La4Y2O9 (C2/m, No. 12) (+1.6% biaxial strain in the (001) plane) was studied in DFT-LDA, where its strain energy per atom equals 2.766 meV per atom and its mean in-plane normal stress in the tension-positive convention equals 1.806 GPa.

Within rev-vdW-DF2, PtMoTe4 (P-6m2, No. 187) (-2% biaxial strain in the (0001) plane) (remark: doubtful) is found to have a strain energy per atom of 3.897 meV per atom.

Within SevenNet-l3i5 (machine-learned potential), layered alpha-LiAlO2 (-1.2% biaxial strain in the (0001) plane) is found to have a strain energy per atom of 3.481 meV per atom and a mean in-plane normal stress in the tension-positive convention of -5.751 GPa.

Within rigid-ion Morse (force field), ordered Ba0.75Sr0.25SnO3 (Pmm2, No. 25) (+2.4% uniaxial strain along [100]) (remark: doubtful) is found to have a strain energy per atom of 5.590 meV per atom and a uniaxial stress (tension positive) of 5.318 GPa.

Ba2TiPbO6 (Amm2, No. 38) (-0.75% biaxial strain in the (001) plane) was studied in MACE-MPA-0 (machine-learned potential), where its strain energy per atom equals 1.137 meV per atom and its mean in-plane normal stress in the tension-positive convention equals -1.614 GPa.

ordered GaTe0.5Se0.25S0.25 (P3m1, No. 156) (-2.4% uniaxial strain along [11-20]) was studied in MACE-MPA-0+D3(BJ) (machine-learned potential), where its strain energy per atom equals 2.915 meV per atom and its uniaxial stress (tension positive) equals -1.457 GPa.

Within MACE-MPA-0 (machine-learned potential), YAlO3 (R32, No. 155) (+1% biaxial strain in the (0001) plane) is found to have a strain energy per atom of 2.407 meV per atom and a mean in-plane normal stress in the tension-positive convention of 3.263 GPa.

ordered Sr0.5Ca0.5Cd2Sb2 (P-3m1, No. 164) (-0.5% biaxial strain in the (0001) plane) was studied in MACE-MPA-0 (machine-learned potential), where its strain energy per atom equals 0.377 meV per atom and its mean in-plane normal stress in the tension-positive convention equals -0.396 GPa.

Within Tersoff (force field), 2H-SiC (-1% uniaxial strain along [0001]) is found to have a strain energy per atom of 1.778 meV per atom and a uniaxial stress (tension positive) of -5.676 GPa.

A 2D sheet of In4Ga2Se5S (-0.75% biaxial strain in its plane) was studied in MACE-MPA-0 (machine-learned potential), where its strain energy per atom equals 0.962 meV per atom and its mean in-plane stress (σxx + σyy)/2 (negative in compression) equals -0.611 N/m.

Within DFT (PBEsol), ordered TiSi0.75Ge0.25 (Pmmm, No. 47) (+2% biaxial strain in the (010) plane) (remark: doubtful) is found to have a strain energy per atom of 7.085 meV per atom.

wurtzite MgTe (P63mc, No. 186) (+2.4% biaxial strain in the (11-20) plane) was studied in r2SCAN+rVV10, where its strain energy per atom equals 7.081 meV per atom and its mean in-plane normal stress in the tension-positive convention equals 1.450 GPa.

FeAs4 (C2/c, No. 15) (+3% biaxial strain in the (100) plane) was studied in SevenNet-l3i5 (machine-learned potential), where its strain energy per atom equals 13.65 meV per atom and its mean in-plane normal stress in the tension-positive convention equals 3.877 GPa.

Within MACE-MPA-0 (machine-learned potential), Ta6NbC7 (Immm, No. 71) (-0.5% biaxial strain in the (001) plane) is found to have a strain energy per atom of 1.244 meV per atom and a mean in-plane normal stress in the tension-positive convention of -3.584 GPa.

Na3Pb2 (C2/m, No. 12) (+1.5% shear strain between [001] and [010]) was studied in DFT-LDA, where its strain energy per atom equals 0.244 meV per atom and its shear component of the stress tensor equals 0.176 GPa.

trigonal Te (P3121) (-1% biaxial strain in the (0001) plane) was studied in DFT (PBE), where its strain energy per atom equals 0.596 meV per atom and its mean in-plane normal stress in the tension-positive convention equals -0.255 GPa.

CdHgSTe (P3m1) (+2% biaxial strain in the (0001) plane) was studied in DFT (PBE), where its strain energy per atom equals 5.052 meV per atom and its mean in-plane normal stress in the tension-positive convention equals 1.256 GPa.

In2GaPAs2 (P3m1, No. 156) (+3% uniaxial strain along [0001]) was studied in r2SCAN meta-GGA, where its strain energy per atom equals 8.117 meV per atom and its uniaxial stress (tension positive) equals 3.393 GPa.

Within DFT (PBE), ordered Ga0.5Al1.5O3 (R-3, No. 148) (-1% uniaxial strain along [11-20]) is found to have a strain energy per atom of 1.064 meV per atom and a uniaxial stress (tension positive) of -3.497 GPa.

Within DFT-LDA, ordered Mg0.25Cd0.25Zn0.5O (Pmm2, No. 25) (-1% biaxial strain in the (100) plane) is found to have a strain energy per atom of 1.658 meV per atom and a mean in-plane normal stress in the tension-positive convention of -2.021 GPa.

MgLa2ZrO6 (P21/c, No. 14) (+0.75% uniaxial strain along [100]) was studied in MACE-MPA-0 (machine-learned potential), where its strain energy per atom equals 0.447 meV per atom and its uniaxial stress (tension positive) equals 1.411 GPa.

Within SevenNet-0+D3(BJ) (machine-learned potential), In6GaPAs6 (Imm2, No. 44) (+3.6% shear strain between [010] and [001]) is found to have a strain energy per atom of 2.456 meV per atom and a shear component of the stress tensor of 0.802 GPa.

Within PET-OMAD-S (machine-learned potential), LaTiSi2 (Pmn21) (+1% biaxial strain in the (001) plane) is found to have a strain energy per atom of 2.365 meV per atom and a mean in-plane normal stress in the tension-positive convention of 1.955 GPa.

Within PBE+D3(BJ), ordered In0.5Ga0.5S0.5Se0.5 (P-6m2, No. 187) (-1% uniaxial strain along [1-100]) is found to have a strain energy per atom of 0.606 meV per atom and a uniaxial stress (tension positive) of -0.724 GPa.